r²SCAN gives the (001) surface of Au6Sn2Bi (C2/c, no. 15) (film thickness 3.5 Å) a density of states within about 0.2 eV of the Fermi energy of 0.464 states/eV per atom. r²SCAN predicts that the (100) surface of Ni4ZnAl (C2/m, no. 12) (film thickness 7.6 Å) has a density of states within about 0.2 eV of the Fermi energy of 1.053 states/eV per atom. HSE gives the (10-10) surface of Ca2Pd4InSn (P-3m1, no. 164) (film thickness 11.8 Å) a density of states within about 0.2 eV of the Fermi energy of 0.416 states/eV per atom. DFT-LDA gives the (10-10) surface of Sc3Zn4Si2 (P-62m, no. 189) (film thickness 22.2 Å) a density of states within about 0.2 eV of the Fermi energy of 0.382 states/eV per atom. r2SCAN+rVV10 gives the (10-10) surface of BaNi2Si (P63/mmc, no. 194) (film thickness 13.9 Å) a density of states within about 0.2 eV of the Fermi energy of 0.711 states/eV per atom. HSE gives Hf4NbC5 (I4/m, no. 87) a density of states within about 0.2 eV of the Fermi energy of 0.150 states/eV per atom. HSE gives Au3Cu2 (Immm, no. 71) a density of states within about 0.2 eV of the Fermi energy of 0.237 states/eV per atom. HSE12s gives CaTiIr2Ge (I-4m2, no. 119) a density of states within about 0.2 eV of the Fermi energy of 0.488 states/eV per atom. GGA-PBEsol predicts that Sc2Pd2Sn (P4/mbm, no. 127) has a density of states within about 0.2 eV of the Fermi energy of 0.528 states/eV per atom, a G_VRH of 38.73 GPa, a VRH Young's modulus of 104.4 GPa, an elastic stiffness coefficient c11 of 170.4 GPa, an elastic stiffness coefficient c12 of 89.88 GPa and an elastic stiffness coefficient c13 of 93.61 GPa. mBEEF gives the (100) surface of Ag2In3 (P4/mbm, no. 127) (film thickness 7.5 Å) (remark: doubtful) a density of states within about 0.2 eV of the Fermi energy of 0.382 states/eV per atom. r2SCAN+SOC gives the (110) surface of Ir5Pt (P4/mmm, no. 123) (film thickness 3.8 Å) (remark: doubtful) a density of states within about 0.2 eV of the Fermi energy of 1.741 states/eV per atom. GGA-PBEsol predicts that the (10-10) surface of Sc3Rh4Zn (R-3m) (5.1 Å film) has a density of states within about 0.2 eV of the Fermi energy of 0.579 states/eV per atom.